r²SCAN+rVV10 gives cesium magnesium triiodide (space group #194) a V/N of 40 Å3/atom.